{"compound": "K2LaBiTe4", "space_group": "P2/m", "method": "vdW-DF2", "electron effective mass [electron masses]": 0.23}
{"compound": "Ba2ZrS2Te2", "space_group": "I4/mmm", "method": "MGGAC", "electron effective mass [electron masses]": 0.33}
{"compound": "OsAs4", "space_group": "#20", "method": "r2SCAN meta-GGA", "remark": "doubtful", "electron effective mass [electron masses]": 0.59}
{"compound": "MgRb2CsBr5", "space_group": "#71", "method": "DFT-LDA", "electron effective mass [electron masses]": 0.35}
{"compound": "Sc2In2AlN5", "space_group": "R3m", "method": "r2SCAN meta-GGA", "electron effective mass [electron masses]": 0.64}
{"compound": "Zr3Se3S2Te", "space_group": "#1", "method": "r²SCAN+rVV10", "remark": "doubtful", "electron effective mass [electron masses]": 0.52}
{"compound": "BiBaSbO6", "space_group": "#149", "method": "DFT (PBEsol)", "electron effective mass [electron masses]": 0.48}
{"compound": "Bi3SbIn4O12", "space_group": "Pm", "method": "DFT (PBEsol)", "electron effective mass [electron masses]": 0.61}